HSE06 predicts that Co substituting for Zn in Ba2ZnO3 in C2/c (1 in 4) has a calculated maximum gap around the Fermi energy of 3.572 eV, a calculated E_LUMO − E_HOMO of 3.572 eV, a total spin moment ms of the cell of 3 μ_B and a maximum local spin moment of 2.531 μ_B.